Computed values

compound  case  functional  remark  result
hydroxylated monoclinic HfO2(-111) slab carrying 2.3 bridging and 2.3 terminal OH groups per square nanometer  band of the bend of OH bonded to Hf (mixed with the bend of OH bonded to two Hf; the lower in wavenumber of 2 such; one mode per cell) at the reacting site after the step O-H* + HfI4 → O-HfI3* + HI, simulation cell of 1.3 nm²  rev-vdW-DF2  not checked against measurements; the product may have lower forms  IR intensity per cell with the field normal to the surface 21 km/mol
non-crystalline In–Ga–Zn oxide with [In]:[Ga]:[Zn] = 4:2:3  Ga atom (neighbours O at 1.82, 1.84, 1.86 and 1.89 Å; nearest metal Ga at 2.94 Å), non-defective cell, melt-quench realization 6  HSE06 ΔSCF on r2SCAN geometries  not checked against measurements; a learned potential made the glass  Ga 2p BE shift vs. mean Ga BE of the defect-free film 0.13 eV
Sr2TiO4 in the Ruddlesden-Popper structure  I4/mmm symmetry, relaxed to zero stress, a ≤ b along the ideal RP parent axes  PBEsol on r2SCAN+rVV10 geometries  not checked against measurements  average a-axis dynamical effective charge of oxygen -2.95 e; avg. O Born effective charge (BEC, bb component) -2.95 e; average Born effective charge of O along the c axis -2.64 e
gaseous Ir(Me-amd)(CO)  name: carbonyl(N,N'-dimethylacetamidinato)iridium  B2GP-PLYP-D3(BJ)//ωB97X-D3(BJ)  not checked against measurements  vertical IE 7.28 eV; adiabatic IE 6.85 eV; EA_vert 0.77 eV; adiabatic electron affinity EA_ad (anion undergoes rearrangement) 1.33 eV; vertical detachment energy of the rearranged anion 2.91 eV
copper interstitial in amorphous Y2O3  charge state 0, averaged over cells  HSE06 on r2SCAN geometries  not checked against measurements; a learned potential made the glass; charge or spin leaves the guest in some cells  ΔE‡ for 10 Å migration from the lowest-energy site 2.84 eV
substitutional W at the Mo site 1.7 Å below the Si-terminated (10-11) surface of hexagonal MoSi2  -  rev-vdW-DF2  -  vertical position of W above the clean surface's outermost atoms -1.68 Å; W offset from the lattice site 0.00 Å; r(W–nearest Si) 2.58 Å; q_Bader(W) 0.18 e; largest host-lattice atomic displacement u_max 0.02 Å
bare Ir(111)  surface Ir atom (bonded to 9 Ir, and to Hf of the adsorbate; level with the adsorbate-free surface's top heavy atom) beside intact adsorbed HfI4, coverage 0.98 per nm²  PBEsol ΔSCF on r2SCAN+rVV10 geometries  its lab check passed, but had no case like this; partly dissociated, with a bond stretched by over 18%; at best metastable, as a reacted form is lower  Ir 4f7/2 core-level binding energy relative to E_F (calibrated against one experimental peak) 60.51 eV; Ir 4f7/2 CLS relative to the substrate component -0.30 eV
Cl-terminated Si(100)-(2×1), one Cl per surface dimer atom  inhibitor layer of aniline (bound by aniline + Cl* → C6H6N* + HCl), supercell area of 1.18 nm²  HSE06-D3(BJ)//r2SCAN+rVV10  r2SCAN+rVV10 missed its lab check on layers' densities and losses; this layer may not form  number of molecules per unit area at saturation (until sites run out or further molecules gain over 0.5 eV less than the first) 3.4 molecules per nm²
bare ruthenium(0001)  reaction HfCp(OMe)3 → C8H13HfO3* + H* (by C-H scission; HfCp(OMe)3 = (cyclopentadienyl)trimethoxohafnium) at a full inhibitor layer of butanethiol (bound by BuSH → C4H9S* + ½ H2; 5.7 per nm²), less one molecule per cell,, supercell area of 1.57 nm²  r2SCAN+rVV10  not checked against measurements  energy change of reaction from isolated reactants to adsorbed products -0.14 eV
surface step CH2CCHC* + O* → CHCCHC* + OH* on the (111) face of rhodium  -  RPBE//rev-vdW-DF2  not checked against measurements  surface reaction energy ΔE, each adsorbate in its own cell 0.40 eV
Si(100)-(2×1), with one H on each dimer atom versus amorphous SiO2 with 4.1 OH per nm²  initial uptake of GeCl4 with no inhibitor, precursor at 10 Pa  transition-state theory on rev-vdW-DF2//r2SCAN+rVV10 (no better than guessing on published processes)  this method missed its lab check on sticking probabilities; first steps on ideal surfaces, not a film's selectivity; one patch of a glass that a learned potential made; the reference surface relaxed to a lower form; the slab has a lower form; this approach missed its lab check on selectivity; uptake on SiO2 may be too high  common logarithm of the H-terminated Si to SiO2 uptake-rate ratio at T = 400 °C -3.5; common logarithm of the H-terminated Si to SiO2 uptake-rate ratio at T = 500 °C -2.8; common logarithm of the H-terminated Si to SiO2 uptake-rate ratio at T = 600 °C -2.2
amorphous Al2O3 with 7.2 OH/nm²  full inhibitor layer of 1,3-diisopropylimidazol-2-ylidene (bound by IiPr → IiPr*), inhibitor coverage 0.9 nm⁻² (molecules), 1.11 nm² cell  transition-state theory on rev-vdW-DF2//r2SCAN+rVV10  r2SCAN+rVV10 missed its lab check on layers' densities and losses; one more molecule would fit; one patch of a glass that a learned potential made; the slab has a lower form  log10 of the rate coefficient for molecular desorption in s⁻¹ at 150 °C -2.0; log10 of the rate coefficient for molecular desorption in s⁻¹ at 250 °C 2.1; log10 of the rate coefficient for molecular desorption in s⁻¹ at 350 °C 4.8; log10 of the rate coefficient for molecular desorption in s⁻¹ at 450 °C 6.7